Computed values

Compound	Space group	System	Functional	Work function [eV]
Pd2InAl	P4/mmm	(110) surface, 17.3 Å film	MVS	4.60
YInSn	P3m1	(11-20) surface, 9.1 Å film	vdW-DF-cx	3.58
AuAg<sub>4</sub> (110)	I4/mmm	8.1 Å film	MS0	4.29
ZrAuZn<sub>2</sub>	-	(110) film, about 9 Å thick, with Ag for the outermost Zn	hybrid DFT (HSE06)	4.24